DFT results

AlH(CH3)2* ⟶ AlH(CH3)* + CH3* on Al/Ni-terminated NiAl(110) with a prior CH3 areal density of 7.5 per nm², supercell area of 0.94 nm²
functional: optB88-vdW//rev-vdW-DF2
remark: the same calculation in rev-vdW-DF2 missed its lab check on clean surfaces' barriers; the layer rearranges into a lower form than its reference; an adsorbed state may be short-lived; the barrier may be far too high, as the path may not begin at the reactant's lowest pose; counts from the reactant's rearranged layer; the top may be too high, as its layer is in a higher form than the reactant's
activation barrier relative to the adsorbed reactant: 0.69 eV

β-gallia, Ga-site Mo (Mo_Ga), tetrahedral Ga site, charge state +1, 2 unpaired electrons, free-carrier scattering excluded, 1×10²⁰ cm⁻³ defects, direction-averaged
functional: HSE06 (partly with r2SCAN force constants) + T-matrix and Boltzmann transport
remark: the same calculation in r2SCAN missed its lab check on dopants that give free carriers; the defect's scattering is probably a little low; leaves out scattering by the defect's spin or reorientation
lattice thermal conductivity at 300 K with defect scattering from force-constant changes only: 12.1 W/m-K

Mg-substituted 4H-SiC (P63mc, 2.78% of C atoms replaced, dopant density 1.3×10²¹ cm⁻³), periodic array of neutral dopants, site beside 4 Si (quasi-cubic), at the undoped r2SCAN lattice, site symmetry 1, no spin-orbit coupling
functional: TASK on r2SCAN geometries
remark: not checked against measurements; another form is close in energy, and other methods may prefer it
dopant-induced shift of the lowest CBM sublevel: -1.117 eV
lowest-sublevel spectral weight of the split conduction band minimum (CBM): 15 %
ΔE of the second-lowest split CBM level (doped minus undoped): -0.109 eV
unfolding weight of the second CBM sublevel in order of increasing energy: 9 %
shift ΔE of the third-lowest CBM-derived level upon doping: 0.036 eV
share of spectral weight in the third-lowest sublevel of the split CBM: 51 %

the gas-phase dissociation Cr(CO)5(NH3) → Cr(CO)5 + NH3
functional: B2GP-PLYP-D3(BJ)//ωB97X-D3(BJ)
remark: not checked against measurements
bond dissociation energy D_0: 1.41 eV

clean RuO2(110), ordered monolayer of the amine C6H7N (R-NH2 → RNH2*, R = phenyl), molecular coverage 5.1 nm⁻², 2 per periodic cell
functional: rev-vdW-DF2
remark: not checked against measurements; r2SCAN+rVV10's magnetism here may be an artefact; without spin, though the layer may be magnetic
monolayer formation energy per molecule from the uncoated substrate and the vapor (negative values favorable): -1.46 eV
reaction energy per unit area relative to the uncoated surface and gas-phase molecules (negative = favorable): -7.4 eV/nm²

a-InGaZnO (In:Ga:Zn = 3:2:1), Ga atom (bonded to 5 O; 2.92 Å from the defect) at interstitial H (charge -1; as H on metal; nearest metals In at 1.8 Å, In at 1.9 Å, Ga at 2.9 Å, Ga at 3.0 Å and Ga at 3.1 Å)
functional: LAK on r2SCAN geometries
remark: such values missed their lab check; a learned potential made the glass; usually not the lowest form at this charge; includes a lasting rearrangement of the glass
⁷¹Ga QCC (C_Q): -8.1 MHz

bixbyite indium sesquioxide, Ti-vacancy pair (Ti_In–V_In), 6-fold O-coordinated In site (mean distance 2.18 Å) and 6-fold O-coordinated In site (mean distance 2.19 Å), total magnetic moment 2 μB for q = +2 and 1 μB for q = +1
functional: DFT-r2SCAN
remark: the same atoms are lower as another defect; one charge would lose its carrier to a band
mass-weighted displacement ΔQ between charge states +2 and +1: 2.04 amu^½ Å
largest atomic displacement between the +2 and +1 charge states: 0.12 Å

clean Si(111) 2×2 surface with Si adatoms, reaction Sb(CH3)3(g) → Sb(CH3)2* + CH3* (dissociative adsorption; Sb(CH3)2 goes to the Si rest atom and CH3 to the Si adatom) at an adatom and the nearest rest atom (bare Si and bare Si), 1.54 nm² supercell
functional: r2SCAN+rVV10
remark: this method missed its lab check on barriers; a spin crossing wasn't calculated; the path was followed in a higher electronic state; the surface has already gained unpaired spins
transition-state energy relative to the adsorbed state: 1.04 eV

normal Al-O bond in the near-interface region of the Al2O3/4H-SiC(0001) stack, 1.3 Å into the amorphous Al2O3 from interface 1, the Si face, (0001), of 4H-SiC against Al2O3, total charge 0, reaction: Al-O + H2O → Al-OH + H-O
functional: RPBE + transition-state theory with a kT/h prefactor
remark: one path at one site in one model; an end point may not be fully relaxed; r2SCAN's zero-point terms may not suit the hybrids; not checked against measurements
log10 of the zero-point-energy-corrected forward reaction frequency in Hz (s⁻¹) at 125 °C: -1.7
log10 of the zero-point-energy-corrected forward reaction frequency in Hz (s⁻¹) at 400 °C: 4.5
log10 k_−1 (k_−1 in s⁻¹, reverse step, ZPE-corrected) at 125 °C: 8.5
log10 k_−1 (k_−1 in s⁻¹, reverse step, ZPE-corrected) at 400 °C: 10.5

ordered Hf0.5Zr0.5O2 in Pc, F-H pair (F_O–H_i), O site, 1 Hf + 2 Zr neighbours at a mean 2.11 Å, net moment 0 μB at charge +2 and 1 μB at charge +1
functional: DFT-r2SCAN
remark: one charge is never the lowest (negative U); the pair isn't bound at some charges; such values missed their lab check
E(q = +2, R_eq of q = +1) − E(q = +2, R_eq of q = +2): 0.80 eV
Huang-Rhys parameter for charge state +2, from the relaxed geometry of charge state +1: 17
effective phonon energy at charge +2, +2/+1 configuration coordinate: 39 meV
effective phonon energy at charge +1, +2/+1 configuration coordinate: 26 meV

the reaction CH3CH2CH2C* → CH3CH2CHC* + H* on Rh(100)
functional: non-spin-polarized r2SCAN+rVV10//rev-vdW-DF2 in VASP
remark: the same calculation in rev-vdW-DF2 missed its lab check; these minima needn't be the lowest
forward reaction barrier relative to the local minimum directly before the TS: 0.515 eV
intrinsic reverse barrier from the local minimum adjoining the transition state on the product side: 0.633 eV

amorphous ternary oxide containing indium and gallium in a mole ratio of 1 to 1, In atom (bonded to 5 O at 2.00 to 2.34 Å), non-defective cell, melt-quench realization 6
functional: LAK on r2SCAN geometries
remark: such values missed their lab check, which had only other elements; a learned potential made the glass
nuclear quadrupole interaction constant C_Q(¹¹⁵In): -301 MHz